First-principles data

With r2SCAN+rVV10, we obtain for LiAgF3 [Cc] a formation energy of -2.02 eV per atom.

With r2SCAN+U, we obtain for Ac2NiMnO6 [P-3m1] (remark: the magnetic order is undecided) a largest atomic moment of 2.76 μB, a magnetisation of 0.03 T and a lead of parallel spins over the best other order of 0.0 meV per magnetic atom.

Calculations on NiAuSb₂ [P-3m1, #164] with DFT-r2SCAN yield a net magnetic moment of 0.00 μB per atom.

Calculations on NaCo₄S₅ [R-3m, #166] with DFT-r2SCAN yield a volume of 16.1 Å³ per atom.